{"formula": "SnNa2BrI3", "sg": "I4mm", "case": "at 1.5 gigapascals", "xc": "vdW-DF-C09", "hole mass (harmonic mean over directions) [m_e]": 0.086}
{"formula": "gold tantalum fluoride AuTaF6", "sg": "R-3", "xc": "PBEsol", "remark": "doubtful: it relaxed to a cell whose proportions differ from the given one's by over 8%", "hole mass (harmonic mean over directions) [m_e]": 2.361}
{"formula": "CO2 (carbon dioxide)", "sg": "Pa-3", "case": "at 1 gigapascals", "xc": "HLE17", "remark": "doubtful", "hole mass (harmonic mean over directions) [m_e]": 5.705}
{"formula": "calcio-olivine (dicalcium silicate)", "xc": "PBEsol", "hole mass (harmonic mean over directions) [m_e]": 3.557}
{"formula": "2H-TaLiS2", "xc": "r2SCAN", "hole mass (harmonic mean over directions) [m_e]": 0.559}
{"formula": "ordered Cu2Si0.25Ge0.75S3", "sg": "P1", "xc": "PBEsol", "hole mass (harmonic mean over directions) [m_e]": 0.358}
{"formula": "wurtz-stannite GaCd2AgS4", "xc": "r2SCAN", "hole mass (harmonic mean over directions) [m_e]": 0.520}
{"formula": "C12H16NiO2Se8", "sg": "P-1", "xc": "r2SCAN+D3(BJ)", "remark": "doubtful", "hole mass (harmonic mean over directions) [m_e]": 2.002}
{"formula": "PtSSe", "sg": "P6_3mc", "case": "in the HfSSe lattice", "xc": "r2SCAN+rVV10", "hole mass (harmonic mean over directions) [m_e]": 1.325, "elastic constant C11 [GPa]": 133.0, "elastic constant C12 [GPa]": 31.46, "elastic constant C13 [GPa]": -0.83, "elastic constant C33 [GPa]": -1.62}
{"formula": "Mg3Zn4Te7", "sg": "Cm", "xc": "BEEF-vdW", "hole mass (harmonic mean over directions) [m_e]": 0.290}
{"formula": "cadmium mercury zinc selenide CdHgZn4Se6", "sg": "P3m1", "xc": "HLE16", "hole mass (harmonic mean over directions) [m_e]": 0.553}
{"formula": "BaNiO3 (barium nickelate)", "sg": "P6_3mc", "case": "biaxially strained by -1% in the (10-10) plane", "xc": "r2SCAN", "hole mass (harmonic mean over directions) [m_e]": 2.047}
{"formula": "YLuAl2O6", "sg": "P-3m1", "case": "-1% uniaxial strain along [1-100]", "xc": "revTPSS", "hole mass (harmonic mean over directions) [m_e]": 1.195, "energy relative to the unstrained cell [meV/atom]": 1.476, "uniaxial stress, positive in tension [GPa]": -1.833}
{"formula": "La4Ti3O12", "sg": "R-3", "case": "+3.6% shear strain between [11-20] and [1-100]", "xc": "r2SCAN", "remark": "doubtful", "hole mass (harmonic mean over directions) [m_e]": 1.328}
{"formula": "lanthanum scandium gallium oxide La2ScGaO6", "sg": "C2/m", "case": "in the La2ScAlO6 lattice", "xc": "r2SCAN", "hole mass (harmonic mean over directions) [m_e]": 1.222}
{"formula": "ordered Cd2Ge0.5Si0.5O4", "sg": "P2/m", "xc": "GLLB-SC", "remark": "doubtful", "hole mass (harmonic mean over directions) [m_e]": 2.099}